Simulation summary

We ran harmonic transition-state theory on RPBE//rev-vdW-DF2 on the reaction MoOF* → MoF* + O* on Mo(110) and found that its log₁₀ of the forward rate constant k_f (s⁻¹) at 200 °C is 6.7, its log₁₀ of the forward rate constant k_f (s⁻¹) at 300 °C is 7.7, its log₁₀ of the forward rate constant k_f (s⁻¹) at 400 °C is 8.5 and its log10 of the reverse rate coefficient in s⁻¹ per surface site at 300 °C, for unit coverages of the reacting species is 5.6. We ran harmonic transition-state theory on optB88-vdW//rev-vdW-DF2 on MoOCl₄* → MoCl₄* + O* on the Si-terminated (10-11) surface of hexagonal MoSi₂ (remark: the same calculation in rev-vdW-DF2 missed its lab check on barriers; it probably has a faster way to split; only an estimate, as no saddle converged; further bonds break past the saddle) and found that its log₁₀ of the forward rate constant k_f (s⁻¹) at 200 °C is 5.8, its log₁₀ of the forward rate constant k_f (s⁻¹) at 300 °C is 7.1, its log₁₀ of the forward rate constant k_f (s⁻¹) at 400 °C is 8.0 and its log10 of the reaction probability per gas-surface collision at 300 °C is 0.0. When the reaction CHNC* → CH* + CN* on Ru(10-11) is calculated with harmonic transition-state theory on RPBE//rev-vdW-DF2, the log₁₀ of the forward rate constant k_f (s⁻¹) at 200 °C is 10.3, the log₁₀ of the forward rate constant k_f (s⁻¹) at 300 °C is 10.8, the log₁₀ of the forward rate constant k_f (s⁻¹) at 400 °C is 11.2 and the log10 of the reverse rate coefficient in s⁻¹ per surface site at 300 °C, for unit coverages of the reacting species is -3.3. We ran harmonic transition-state theory on rev-vdW-DF2 on the reaction Rh(EtCp)(chd)* + O* → Rh(chd)* + cyclo[C(CH2CH3)(O)CHCHCHCH]* on Rh(211) (chd: 1,3-cyclohexadiene) (remark: this method missed its lab check on barriers; a much lower path may exist; only an estimate, as no saddle converged) and found that its log10 of the site-normalized forward rate constant in s⁻¹ at unit coverages, 200 °C is -14.4, its log10 of the site-normalized forward rate constant in s⁻¹ at unit coverages, 300 °C is -9.5, its log10 of the site-normalized forward rate constant in s⁻¹ at unit coverages, 400 °C is -6.0 and its log10 of the reverse rate coefficient in s⁻¹ per surface site at 300 °C, for unit coverages of the reacting species is -13.7. When the reaction Ir(cyclo[CCHCHCHCH])* → Ir* + cyclo[CCHCHCHCH]* on Ir(111) is calculated with harmonic transition-state theory on r²SCAN+rVV10//rev-vdW-DF2 (remark: the same calculation in rev-vdW-DF2 missed its lab check on barriers), the log₁₀ of the forward rate constant k_f (s⁻¹) at 200 °C is 1.6, the log₁₀ of the forward rate constant k_f (s⁻¹) at 300 °C is 3.7, the log₁₀ of the forward rate constant k_f (s⁻¹) at 400 °C is 5.1 and the log10 of the reverse rate coefficient in s⁻¹ per surface site at 300 °C, for unit coverages of the reacting species is 8.8. When *SiHF₂ → *SiF₂ + *H on C54-TiSi₂(111) (Si-terminated) is calculated with harmonic transition-state theory on optB88-vdW//rev-vdW-DF2 (remark: the same calculation in rev-vdW-DF2 missed its lab check on barriers), the log₁₀ of the forward rate constant k_f (s⁻¹) at 200 °C is 9.5, the log₁₀ of the forward rate constant k_f (s⁻¹) at 300 °C is 10.0, the log₁₀ of the forward rate constant k_f (s⁻¹) at 400 °C is 10.3 and the log10 of the reverse rate coefficient in s⁻¹ per surface site at 300 °C, for unit coverages of the reacting species is 9.4. We ran harmonic transition-state theory on optB88-vdW//rev-vdW-DF2 on the reaction Sc(N(CH3)2)* + H* → Sc* + HN(CH3)2* on Al/Sc-terminated Al3Sc(111) (remark: the same calculation in rev-vdW-DF2 missed its lab check on barriers; the saddle is only one stage's, and another may be higher; DFT didn't follow the whole path) and found that its log10 of the site-normalized forward rate constant in s⁻¹ at unit coverages, 200 °C is 0.3, its log10 of the site-normalized forward rate constant in s⁻¹ at unit coverages, 300 °C is 2.7, its log10 of the site-normalized forward rate constant in s⁻¹ at unit coverages, 400 °C is 4.5 and its log10 of the reverse rate coefficient in s⁻¹ per surface site at 300 °C, for unit coverages of the reacting species is 12.7. When CHCHCCH* → C₂H₂* + CHC* on Si-terminated IrSi(011) (b < a < c) is calculated with harmonic transition-state theory on RPBE//rev-vdW-DF2, the log₁₀ of the forward rate constant k_f (s⁻¹) at 200 °C is -11.5, the log₁₀ of the forward rate constant k_f (s⁻¹) at 300 °C is -7.1, the log₁₀ of the forward rate constant k_f (s⁻¹) at 400 °C is -4.0 and the log10 of the reverse rate coefficient in s⁻¹ per surface site at 300 °C, for unit coverages of the reacting species is 1.4. When SiH₂N(C(CH₃)(NCH(CH₃)₂))(CH(CH₃)₂)* → iPr-amd* + SiH₂* on the Si-terminated NiSi₂(111) surface (iPr-amd: N,N'-diisopropylacetamidinate) is calculated with harmonic transition-state theory on RPBE//rev-vdW-DF2, the log₁₀ of the forward rate constant k_f (s⁻¹) at 200 °C is 7.5, the log₁₀ of the forward rate constant k_f (s⁻¹) at 300 °C is 8.6, the log₁₀ of the forward rate constant k_f (s⁻¹) at 400 °C is 9.4 and the log10 of the reverse rate coefficient in s⁻¹ per surface site at 300 °C, for unit coverages of the reacting species is 7.0. We ran harmonic transition-state theory on rev-vdW-DF2 on *SiHCl → *SiH + *Cl on the Co/Si-terminated CoSi(100) facet (remark: this method missed its lab check on barriers) and found that its log₁₀ of the forward rate constant k_f (s⁻¹) at 200 °C is 10.9, its log₁₀ of the forward rate constant k_f (s⁻¹) at 300 °C is 11.2, its log₁₀ of the forward rate constant k_f (s⁻¹) at 400 °C is 11.4 and its log10 of the reverse rate coefficient in s⁻¹ per surface site at 300 °C, for unit coverages of the reacting species is 11.7. We ran harmonic transition-state theory on rev-vdW-DF2 on *H₂O + *Cl → *HCl + *OH on the mixed Co/Si-terminated CoSi₂(110) surface (remark: this method missed its lab check on barriers) and found that its log10 of the site-normalized forward rate constant in s⁻¹ at unit coverages, 200 °C is 9.2, its log10 of the site-normalized forward rate constant in s⁻¹ at unit coverages, 300 °C is 9.7, its log10 of the site-normalized forward rate constant in s⁻¹ at unit coverages, 400 °C is 10.0 and its log10 of the reverse rate coefficient in s⁻¹ per surface site at 300 °C, for unit coverages of the reacting species is 11.4. When the surface dissociation step CO(ad) → C(ad) + O(ad) on IrAl(110), Al/Ir termination is calculated with harmonic transition-state theory on rev-vdW-DF2 (remark: this method missed its lab check on barriers), the log₁₀ of the forward rate constant k_f (s⁻¹) at 200 °C is -17.1, the log₁₀ of the forward rate constant k_f (s⁻¹) at 300 °C is -12.0, the log₁₀ of the forward rate constant k_f (s⁻¹) at 400 °C is -8.4, the log10 of the reverse rate coefficient in s⁻¹ per surface site at 300 °C, for unit coverages of the reacting species is 1.8 and the log10 of the reaction probability per gas-surface collision at 300 °C is -9.3. When the reaction HCHO* → HCO* + H* on Ni-terminated δ-Ni2Si(100) (axes b < a < c) is calculated with harmonic transition-state theory on optB88-vdW//rev-vdW-DF2 (remark: the same calculation in rev-vdW-DF2 missed its lab check on barriers), the log₁₀ of the forward rate constant k_f (s⁻¹) at 200 °C is 9.8, the log₁₀ of the forward rate constant k_f (s⁻¹) at 300 °C is 10.3, the log₁₀ of the forward rate constant k_f (s⁻¹) at 400 °C is 10.7, the log10 of the reverse rate coefficient in s⁻¹ per surface site at 300 °C, for unit coverages of the reacting species is 9.1 and the log10 of the reaction probability per gas-surface collision at 300 °C is 0.0. When the reaction CHCHCCHCHO* → CHCHCCHCO* + H* on Cu(111) is calculated with harmonic transition-state theory on RPBE//rev-vdW-DF2, the log₁₀ of the forward rate constant k_f (s⁻¹) at 200 °C is 6.5, the log₁₀ of the forward rate constant k_f (s⁻¹) at 300 °C is 7.8, the log₁₀ of the forward rate constant k_f (s⁻¹) at 400 °C is 8.6 and the log10 of the reverse rate coefficient in s⁻¹ per surface site at 300 °C, for unit coverages of the reacting species is 10.9.